We ran RPBE ΔSCF on r2SCAN+rVV10 geometries on a surface Ti atom (bonded to 2 O and 3 N, and to N of the adsorbate; 1.0 Å below the adsorbate-free surface's top heavy atom; one of 2 alike) beside adsorbed atomic N on TiN(111) with a mixed O/OH termination (O:OH = 2:1) filling all sites of the next N layer (1.08 nm⁻² coverage) (remark: its lab check passed, but had no case like this; an idealized termination; its calibration, in a metal, may not carry over; a bond of the surface opens) and found that its core-level Ti 2p3/2 binding energy (from the Fermi level, calibrated to one measured line) is 455.31 eV.

When Cl_O in anatase titanium(IV) oxide (I4₁/amd) is calculated with DD-RSH-CAM (remark: a further charge may be stable; this method missed its lab check), the highest stable charge is 1 e and the lowest stable charge is 0.00 e.

We ran harmonic transition-state theory on RPBE//rev-vdW-DF2 on CH₂NH₂* → CH₂* + NH₂* on Si-terminated IrSi(011) (b < a < c) and found that its log10 of the forward rate constant in s⁻¹ (200 °C) is 6.9, its log10 of the forward rate constant in s⁻¹ (300 °C) is 8.0, its log10 of the forward rate constant in s⁻¹ (400 °C) is 8.9 and its log10 of the backward rate constant in s⁻¹ (300 °C, per site at unit coverages) is 1.7.

When an S atom (bonded to H and C, and to Ru of the surface; donating an H bond to O) of intact adsorbed HexSH on Ru(0001), with a quarter layer of O in hcp hollows (2×2) (coverage 0.99 per nm²) is calculated with RPBE ΔSCF on r2SCAN+rVV10 geometries (remark: its lab check passed, but had no case like this), the core-level S 2p3/2 binding energy (from the Fermi level, calibrated to one measured line) is 163.36 eV.

When an O atom (neighbours Zn at 2.03 Å (which has 4 O), In at 2.19 Å (4 O), In at 2.21 Å (5 O), In at 2.23 Å (5 O); 3.51 Å from the defect) at an O vacancy (charge +1; the missing O was bonded to 3 In; nearest metals In at 2.1 Å, In at 2.2 Å, In at 2.3 Å, Ga at 3.0 Å and Ga at 3.4 Å) in amorphous oxide with a metal composition of In:Ga:Zn = 3:2:1 is calculated with LAK on r2SCAN geometries (remark: not checked against measurements; a learned potential made the glass; it may ionize in a larger cell; this form is never the stable one in HSE06), the isotropic ¹⁷O hyperfine coupling is -56.5 MHz, the principal ¹⁷O hyperfine value (smallest in size) is -49.5 MHz, the principal ¹⁷O hyperfine value (middle in size) is -49.7 MHz and the principal ¹⁷O hyperfine value (largest in size) is -70.3 MHz.

We ran ωB97M-V/SMD//B3LYP-D4 on the aqueous cleavage of the Ge-Si bond of GeH3-SiH3 (a cluster model of SiGe) by water (3 further explicit waters, in pure water, direct path with no adduct) (remark: this method missed its lab check; the change with temperature is unreliable; ωB97M-V's barriers for Ge and SiGe are far above those from measured etch rates) and found that its Gibbs energy barrier at 80 °C (largest rise from the reactants or any minimum reached first) is 202.9 kJ/mol, its log10 of the Eyring rate per bond in s⁻¹ (80 °C, in pure water) is -17.1, its Gibbs energy barrier at 160 °C (largest rise from the reactants or any minimum reached first) is 213.6 kJ/mol and its log10 of the Eyring rate per bond in s⁻¹ (160 °C, in pure water) is -12.8.

When an O atom (neighbours Ga at 1.81 Å (which has 3 O), Ga at 1.90 Å (5 O), In at 2.28 Å (6 O); 2.92 Å from the defect) at an O vacancy (charge +1; the missing O was bonded to 2 In and 1 Ga; nearest metals Ga at 2.0 Å, In at 2.3 Å, In at 2.4 Å, Ga at 2.9 Å and In at 3.5 Å) in non-crystalline In-Ga oxide of metal composition In:Ga = 3:1 is calculated with LAK on r2SCAN geometries (remark: a learned potential made the glass; it may ionize in a larger cell; this form is never the stable one in HSE06), the net s spin on the atom (in its PAW sphere) is 0.004 electrons and the net p spin on the atom (in its PAW sphere) is 0.031 electrons.

When dissociative electron capture by gaseous RuI(CO)₃ to give Ru(CO)₃ + I⁻ is calculated with r2SCAN-D4//ωB97X-D3(BJ) (remark: not checked against measurements), the thermochemical threshold energy at 0 K is -0.53 eV.

When an O atom (bonded to 2 In and 1 Ga; 3.64 Å from the defect) at an O vacancy holding one H (charge -1; as H on metal; the missing O was bonded to 3 In and 1 Ga; nearest metals Ga at 1.7 Å, In at 1.8 Å, In at 2.5 Å, Ga at 3.6 Å and Ga at 3.7 Å) in non-crystalline In-Ga oxide of metal composition In:Ga = 1:1 is calculated with r²SCAN (remark: such values missed their lab check; a learned potential made the glass; metals trap two of the electrons, and in HSE06 such forms are almost never as stable as charge +1), the quadrupole coupling C_Q of ¹⁷O is 5.13 MHz and the field-gradient asymmetry η is 0.57.

We ran r²SCAN on the Si_In–V_O center in bixbyite diindium trioxide (charge +3, on the In site with 6 O at 2.13 to 2.23 Å, atom: O with 1 Si at 1.66 Å and 3 In at 2.38 to 2.43 Å, 1.7 Å from the defect) and found that its Bader charge of O (ground state) is -1.50 e and its change in the Bader charge of O (from the perfect crystal) is -0.21 e.

We ran r2SCAN with HSE06 band edges on W_B in cubic boron monoarsenide (F4̄3m) (remark: spin-orbit coupling matters here, and is left out; less sure for a partly filled d or f shell; a charge may not be stable) and found that its transition level above valence band (-1/-2) is 1.82 eV and its transition level below conduction band (-1/-2) is 0.01 eV.

We ran B3LYP-D4/C-PCM on the second transition state in the aqueous cleavage of the Si-N bond of SiF3-N(SiH3)2 (a cluster model of silicon nitride) by NH2O⁻ (3 further explicit waters, etchant at 1 mol/L, associative path; at this point: Si-O forms and H transfer) and found that its Si-N distance (bond to the leaving group) is 1.738 Å, its magnitude of the imaginary frequency is 77 cm-1, its Si-O distance (forming bond) is 2.923 Å and its angle between the forming bond and the bond to the leaving group is 176 degrees.

We ran ωB97M-V//r2SCAN+rVV10 on an inhibitor layer of iodoethane (bound by EtI + H* → C2H5* + HI) on amorphous Al₂O₃ with 7.2×10¹⁴ OH/cm² (1.11 nm² supercell) (remark: r2SCAN+rVV10 missed its lab check on layers' densities and losses; one patch of a glass that a learned potential made; the slab has a lower form) and found that its reaction energy per added molecule (from 0 to 0.9 per nm²) is 0.18 eV, its reaction energy per added molecule (from 0.9 to 1.8 per nm²) is 0.30 eV, its reaction energy per added molecule (from 1.8 to 2.7 per nm²) is 0.21 eV and its reaction energy per added molecule (from 2.7 to 3.6 per nm²) is 0.27 eV.

We ran r²SCAN on a Zn atom (bonded to 4 O; 2.39 Å from the defect) at interstitial H (charge -1; as a hydroxyl; nearest metals Ga at 2.4 Å, In at 2.4 Å, Zn at 2.4 Å, In at 2.7 Å and Ga at 3.4 Å) in a-InGaZnO₄ model prepared by cooling at 3 K/ps (remark: not checked against measurements; a learned potential made the glass; metals trap two of the electrons, and in HSE06 such forms are almost never as stable as charge +1; includes a lasting rearrangement of the glass; without the cell's charged background, about 0.2 eV higher per unit of positive charge; with the core hole its sign may differ) and found that its initial-state Zn 1s binding-energy shift (relative to its element's mean in the defect-free film) is -0.32 eV and its initial-state Zn 1s binding-energy shift (relative to the same atom without the defect) is 0.26 eV.

When the gas-phase dissociative electron attachment e⁻ + MnCpF → MnCp⁻ + F is calculated with ωB97M-V//ωB97X-D3(BJ) (remark: not checked against measurements), the thermochemical threshold energy at 0 K is 4.80 eV.

When a parallel bilayer of SnSe2 on HfSe2 sliding from AbC AbC to AbC BcA stacking (sites lettered from the bottom, anions in capitals, strained to a common lattice) is calculated with optB86b-vdW (remark: not checked against measurements; sensitive to the choice of valence shells), the interlayer binding energy (in AbC AbC stacking) is 21.50 meV/Å², the sliding barrier (out of AbC AbC stacking) is 26.04 meV per unit cell, the sliding barrier per area (out of AbC AbC stacking) is 2.108 meV/Å², the sliding barrier (out of AbC BcA stacking) is 6.47 meV per unit cell and the peak interlayer shear stress (out of AbC AbC stacking) is 401 MPa.

When a single HF molecule on freestanding graphene with a pore formed by removing two fused rings (ten carbons) and capping each of the 8 edge atoms with one H is calculated with r2SCAN+rVV10 (remark: r2SCAN+rVV10 missed its lab check on the few such cases measured; only a gas that has settled in a well meets a barrier), the energy relative to the free gas (at the transition state for passing through) is -0.027 eV.

When an ordered monolayer of the carboxylic acid C7H5F9O2 (R-COOH → RCOO* + ½ H2, R = 1H,1H,2H,2H-perfluorohexyl) on pristine Cu(111) (3.04 × 10¹⁴ molecules/cm², 1 per cell) is calculated with BEEF-vdW on rev-vdW-DF2 geometries (remark: not checked against measurements), the reaction energy per molecule (from the uncoated surface and the gas, negative if favourable) is -0.86 eV and the work function of the uncoated surface is 4.97 eV.

We ran r2SCAN + Landauer transport on the hcp Ru(0001) / 7 atomic planes of Ti-terminated rock-salt TiN(111) / hcp Ru(0001) junction (listed from the bottom up, matched at 9:7:9 surface cells, strained by up to 1.6%, each crystal's close-packed rows turned from the last one's by 19° then 19°) (remark: this method missed its lab check on sharp joins of pure metals; an idealized interface) and found that its specific resistance is 2.08 fΩ m², its mean electron reflection probability is 78.0 % and its Landauer conductance per area is 0.3751 ×10¹⁵ S/m².

When a free-standing HfO₂ slab (parent phase: monoclinic P21/c, orientation: (110), cation layers: 8) (3 HF(ads) per side per cell, cell area 38 Å²) is calculated with LDA on r2SCAN+rVV10 geometries (remark: not checked against measurements; sensitive to the arrangement of H), the magnitude of the difference between its faces' vacuum levels is 0.00 eV.

When an In atom (with a share of the trapped electrons; neighbours O at 2.15, 2.17, 2.20 and 2.34 Å; nearest metal In at 2.85 Å; 2.62 Å from the defect) at interstitial H (charge -1; as a hydroxyl; nearest metals Ga at 2.4 Å, In at 2.6 Å, In at 2.6 Å, In at 2.6 Å and In at 2.9 Å) in amorphous oxide with a metal composition of In:Ga:Zn = 2:2:1 is calculated with r²SCAN (remark: not checked against measurements; a learned potential made the glass; it may ionize in a larger cell; metals trap two of the electrons, and in HSE06 such forms are almost never as stable as charge +1; without the cell's charged background, about 0.2 eV higher per unit of positive charge; with the core hole its sign may differ), the initial-state In 1s binding-energy shift (relative to its element's mean in the defect-free film) is -0.02 eV and the initial-state In 1s binding-energy shift (relative to the same atom without the defect) is 0.32 eV.

We ran LAK on r2SCAN geometries on an O atom (bonded to 2 In, 1 Ga and 1 Zn at 1.83 to 2.33 Å) in amorphous In-Ga-Zn oxide (In:Ga:Zn = 10:1:1) (defect-free, quenched sample 2) (remark: such values missed their lab check; a learned potential made the glass) and found that its quadrupole coupling C_Q of ¹⁷O is 3.22 MHz.

When O interstitial in 2:3:1 (In:Ga:Zn) amorphous In-Ga-Zn oxide (at a site where it rests at charge 0 as a peroxide ion, with O bonded to Ga at 2.06 Å, Ga at 2.24 Å, In at 2.28 Å, and O bonded to In at 2.19 Å, In at 2.45 Å) is calculated with HISS (remark: a learned potential made the glass; not checked against measurements, and a related check on crystals missed; one site in one model), the transition level below conduction band (0/-2) is 1.09 eV and the transition level above valence band (0/-2) is 2.54 eV.

We ran collision theory for hard spheres 5 Å across on the gas-phase reaction Si(OCH3)3(CH2CH2CH3) + Si(O)(OSiH3)3 → Si(OCH3)3(CH2CHCH3) + Si(OH)(OSiH3)3 (second reactant: a molecular model of a non-bridging oxygen, which is an Si-O radical; surface modeled: silica) (remark: not checked against measurements; no saddle was found, and the real rate may be far lower; a second search found a slower path, over a saddle) and found that its log10 of an upper bound on the rate constant in cm³ molecule⁻¹ s⁻¹ (100 °C, high-pressure limit) is -9.6, its log10 of an upper bound on the rate constant in cm³ molecule⁻¹ s⁻¹ (200 °C, high-pressure limit) is -9.6, its log10 of an upper bound on the rate constant in cm³ molecule⁻¹ s⁻¹ (300 °C, high-pressure limit) is -9.5 and its log10 of an upper bound on the rate constant in cm³ molecule⁻¹ s⁻¹ (400 °C, high-pressure limit) is -9.5.

When Fe_Ga in β-gallium sesquioxide (C2/m) (charge 0, spin 5/2, on the Ga site with 6 O at a mean 2.00 Å, about Cs symmetry, nucleus: Ga with 4 O at 1.83 to 1.86 Å, 3.3 Å from the atom with the most spin, mean of 2 alike) is calculated with r2SCAN on HSE06 geometries, the quadrupole coupling eQVzz/h of ⁶⁹Ga is 14.0 MHz and the net spin on the atom (in its Voronoi cell) is 0.007 electrons.

When gaseous Ga(dmae) (name: (2-dimethylaminoethoxo)gallium) is calculated with binary-encounter-Bethe (BEB) theory on Hartree-Fock orbitals with an ωB97M-V threshold (remark: not checked against measurements), the electron-impact ionization rate coefficient (Maxwellian electrons, kT = 2 eV) is 6.5e-16 m³/s, the electron-impact ionization rate coefficient (Maxwellian electrons, kT = 3 eV) is 4.1e-15 m³/s, the electron-impact ionization rate coefficient (Maxwellian electrons, kT = 5 eV) is 2.3e-14 m³/s and the electron-impact ionization rate coefficient (Maxwellian electrons, kT = 10 eV) is 1.1e-13 m³/s.

When the gas-phase reaction Pb(NMe2)3 → Pb(NMe2)2 + NMe2 is calculated with ωB97M(2)//PBE0-D3(BJ) (remark: not checked against measurements), the bond dissociation enthalpy at 298 K is 55.9 kJ/mol.

We ran r2SCAN on r2SCAN+rVV10 geometries on a surface Rh atom (bonded to 9 Rh, and to O of the adsorbate; level with the adsorbate-free surface's top heavy atom; one of 3 alike) beside intact adsorbed OH on bare Rh(111) (coverage 1.01 per nm²) and found that its Bader charge of Rh (ground state) is 0.12 e and its Bader charge of Rh (with the core hole, counting its charge) is 0.00 e.

When a Ga atom (bonded to 5 O at 1.86 to 2.28 Å) in amorphous oxide with a metal composition of In:Ga:Zn = 3:1:2 (pristine structure from quench run 2) is calculated with r2SCAN with semicore states (remark: such values missed their lab check; a learned potential made the glass), the quadrupole coupling C_Q of ⁷¹Ga is -17.8 MHz.

When an Al atom (in C2H6Al; bonded to 2 C, and to O and F of the surface) of reacted AlMe3 (split into C2H6Al (on F and O) and CH3 (on Si)) on amorphous SiO2 with 4.1 F per nm² (coverage 0.69 per nm²) is calculated with PBEsol ΔSCF on r2SCAN+rVV10 geometries (remark: its lab check passed, but had no case like this; one small patch, and a learned potential made the glass; the surface is metastable, as it has a lower form; its calibration, in a metal, may not carry over; other products may be lower), the core-level Al 2p3/2 binding energy (from the vacuum level of the adsorbate-free surface, calibrated to one measured line) is 79.74 eV.

We ran r2SCAN+rVV10 on one CO2 molecule in organosilicate glass (SiCOH) with 25% of its bridges as Si-CH₂-Si (Si₃₂C₁₆O₄₈H₃₂ model) (at one cell's bottleneck, in a ring of 8 Si, 2 C and 6 O atoms, centred 2.06 Å from the nearest atom of the undisturbed glass, closest contact C to H 2.25 Å, at the transition state) (remark: the glass is a bond-switching model) and found that its harmonic wavenumber of the guest with the glass held still (highest mode) is 2410 cm-1, its harmonic wavenumber of the guest with the glass held still (2nd highest mode) is 1350 cm-1, its harmonic wavenumber of the guest with the glass held still (3rd highest mode) is 630 cm-1, its harmonic wavenumber of the guest with the glass held still (4th highest mode) is 620 cm-1, its harmonic wavenumber of the guest with the glass held still (5th highest mode) is 290 cm-1 and its harmonic wavenumber of the guest with the glass held still (6th highest mode) is 210 cm-1.

We ran transition-state theory on optB88-vdW//r2SCAN+rVV10 on tetrakis(ethylmethylamido)hafnium adsorbed on β-Si₃N₄(0001) surface terminated with 6.0 OH nm⁻² and 6.0 NH nm⁻² (1.50 nm² supercell) (remark: not checked against measurements; the slab has a lower form) and found that its Arrhenius activation energy of molecular desorption (250 °C) is 1.27 eV, its log10 of the rate constant of molecular desorption in s⁻¹ (150 °C) is 5.1, its log10 of the rate constant of molecular desorption in s⁻¹ (250 °C) is 8.0, its log10 of the rate constant of molecular desorption in s⁻¹ (350 °C) is 10.0 and its log10 of the rate constant of molecular desorption in s⁻¹ (450 °C) is 11.4.